At the r²SCAN on r²SCAN+rVV10 geometries level, a C atom (bonded to 3 C and As) of intact adsorbed AsH2(tBu) on clean Cu(111) (at a coverage of 1.14/nm²) (remark: the hole is probably overscreened in this small cell) shows a q_Bader(C) with the core hole (hole charge included) of -1.06 e and a screening electrons gained by the adsorbate with the core hole (Bader count, which overstates charge transfer) of 0.59.